Calculated properties

formula, system, functional, remark, mean separation of the defect's boron atom from 2 neighbouring oxygen atoms [Å]
alpha-quartz SiO2, "K_i–B_Si center, C1-symmetric defect with net charge 0", PBEsol at r²SCAN's lattice, the structure may be metastable in r2SCAN, 1.437